Simulation summary

BiPd14Pt in Amm2, neutral vacancy on the Pd sublattice (V_Pd) (site 6 of 7), 32-atom supercell / r2SCAN / density of states N(E) averaged over approximately EF ± 0.4 eV: 1.440 states/eV per atom
Mg2ZrPb in P4/mmm / LAK / density of states N(E) averaged over approximately EF ± 0.4 eV: 0.423 states/eV per atom